First-principles data

At the r2SCAN+rVV10 level, hexagonal Ru(0001) grown on monoclinic La₂SiO₅(010) (remark: this method failed a lab check: work of separation) shows a work of separation of 1.07 J/m².

According to r2SCAN+rVV10, monoclinic SrGeO₃(111̄) grown on orthorhombic GeSe(001), lattice match 2 has a work of separation of 0.482 J/m², a shortest distance across of 1.96 Å and an interface dipole of -0.233 eV.

At the r2SCAN+rVV10 level, cubic TiN(100) grown on cubic RbAu(110), lattice match 2 (remark: this method failed a lab check: work of separation) shows a work of separation of 0.594 J/m².

At the r2SCAN+rVV10 level, cubic KI(100) grown on monoclinic InNbO₄(111̄), lattice match 2 shows a work of separation of 0.442 J/m², a shortest distance across of 2.63 Å and an interface dipole of -1.13 eV.

At the r2SCAN+rVV10 level, cubic RuGe(110) grown on cubic Si(110) shows a work of separation of 2.60 J/m², a shortest distance across of 2.30 Å and an interface dipole of 0.189 eV.

At the r2SCAN+rVV10 level, P-1 In4Sn3O12(001) on P4/nmm NaMgAs(001) shows a work of separation of 1.15 J/m², a shortest distance across of 2.13 Å and an interface dipole of 1.99 eV.

According to r2SCAN+rVV10, monoclinic CuNbO₃(110) grown on cubic InSb(100) has a work of separation of 0.786 J/m², a shortest distance across of 2.23 Å and an interface dipole of 0.707 eV.

At the r2SCAN+rVV10 level, P42/mnm CoGa3(111) on R-3m Ca2PI(0001) (remark: this method failed a lab check: work of separation) shows a work of separation of 0.494 J/m².

At the r2SCAN+rVV10 level, orthorhombic WP₂(010) grown on tetragonal TiAl(101), lattice match 2 shows a work of separation of 2.84 J/m², a shortest distance across of 2.32 Å and a contact potential of 0.635 eV.

According to r2SCAN+rVV10, cubic LaPt₂(111) grown on rhombohedral PtCoO₂(011̄2), lattice match 2 has a work of separation of 2.64 J/m², a shortest distance across of 2.09 Å and a contact potential of -1.15 eV.

At the r2SCAN+rVV10 level, orthorhombic IrSi(101) grown on cubic CaO(100) (remark: this method failed a lab check: work of separation) shows a work of separation of 1.40 J/m².

According to r2SCAN+rVV10, cubic ScRh₃(100) grown on hexagonal Zr₅Ge₃(101̄0), lattice match 2 has a work of separation of 5.05 J/m², a shortest distance across of 2.48 Å and a contact potential of 1.37 eV.

According to r2SCAN+rVV10, K(110) on top of Sn-ended 211 MAX-structured Ti₂SnC(0001) has a work of separation of 1.25 J/m², a work of adhesion (at most twice the metal's surface energy) of 0.265 J/m², a contact angle of 0 degrees and a spacing of 2.90 Å.

According to r2SCAN+rVV10, cubic NbN(100) grown on cubic Li₂AgSb(100) (remark: this method failed a lab check: work of separation) has a work of separation of 1.20 J/m².

At the r2SCAN+rVV10 level, rhombohedral Zn₂SiO₄(213̄1) grown on SiO₂(101) (I4̄2d) shows a work of separation of 1.23 J/m², a shortest distance across of 1.61 Å and an interface dipole of -0.341 eV.

According to r2SCAN+rVV10, hexagonal ThIr₅(101̄0) grown on W(100) (Im3̄m), lattice match 4 has a work of separation of 5.91 J/m², a shortest distance across of 2.50 Å and a contact potential of 1.25 eV.

According to r2SCAN+rVV10, Cmcm YSi(010) on Fm-3m Cu(111) has a work of separation of 2.36 J/m², a shortest distance across of 2.51 Å and a contact potential of -2.52 eV.

At the r2SCAN+rVV10 level, orthorhombic HfGe₂(010) grown on orthorhombic NiSi(011), lattice match 4 shows a work of separation of 2.71 J/m², a shortest distance across of 2.42 Å and a contact potential of -0.389 eV.

According to r2SCAN+rVV10, orthorhombic BaI₂(001) grown on cubic HfO₂(111), lattice match 2 has a work of separation of 0.484 J/m², a shortest distance across of 2.55 Å and an interface dipole of -0.302 eV.

At the r2SCAN+rVV10 level, Cmcm YSi(010) on R-3c Al2O3(01-12) (remark: this method failed a lab check: work of separation) shows a work of separation of 1.13 J/m².

According to r2SCAN+rVV10, Rh(111) on top of ZrO₂(210) (polar orthorhombic hafnia type) (remark: this method failed a lab check: a work of adhesion's change between two substrates) has a work of separation of 1.38 J/m², a work of adhesion (at most twice the metal's surface energy) of 1.38 J/m² and a contact angle of 119 degrees.

According to r2SCAN+rVV10, rhombohedral BaSiF₆(112̄0) grown on cubic CaO(100) has a work of separation of 0.527 J/m², a shortest distance across of 2.37 Å and an interface dipole of 0.825 eV.

According to r2SCAN+rVV10, trigonal Ge₂As₂Te₅(0001) grown on rhombohedral CrGeTe₃(0001) has a work of separation of 0.320 J/m², a shortest distance across of 3.97 Å and an interface dipole of -0.495 eV.

At the r2SCAN+rVV10 level, P63/mmc Mg(10-11) on P42/mnm FeF2(101) (remark: this method failed a lab check: work of separation) shows a work of separation of 0.940 J/m².

According to r2SCAN+rVV10, cubic ScS(100) grown on cubic KF(100) (remark: this method failed a lab check: work of separation) has a work of separation of 0.602 J/m².

According to r2SCAN+rVV10, tetragonal Ba₂SnO₄(001) grown on tetragonal CaHI(001), lattice match 2 has a work of separation of 0.256 J/m², a shortest distance across of 3.57 Å and an interface dipole of -0.307 eV.

According to r2SCAN+rVV10, rhombohedral NiBr₂(0001) grown on orthorhombic BaPdS₂(110) has a work of separation of 0.336 J/m², a shortest distance across of 3.59 Å and an interface dipole of 1.41 eV.

At the r2SCAN+rVV10 level, cubic AlP(111)A grown on orthorhombic YCuS₂(001) shows a work of separation of 0.846 J/m², a shortest distance across of 2.21 Å and an interface dipole of 0.288 eV.

According to r2SCAN+rVV10, cubic ZnS(110) grown on cubic ScNiBi(110) has a work of separation of 1.03 J/m², a shortest distance across of 2.28 Å and an interface dipole of 0.539 eV.

At the r2SCAN+rVV10 level, trigonal Cs₂PtC₂(101̄0) grown on orthorhombic ZrO₂(210) shows a work of separation of 0.872 J/m², a shortest distance across of 2.80 Å and an interface dipole of -2.89 eV.

According to r2SCAN+rVV10, orthorhombic YSi(010) grown on orthorhombic Cu₂CdSiS₄(010) (remark: this method failed a lab check: work of separation) has a work of separation of 1.25 J/m².

At the r2SCAN+rVV10 level, Cmce Ga(100) on P63/mmc AlTi4N3(0001) shows a work of separation of 3.66 J/m², a shortest distance across of 2.63 Å and a contact potential of -0.398 eV.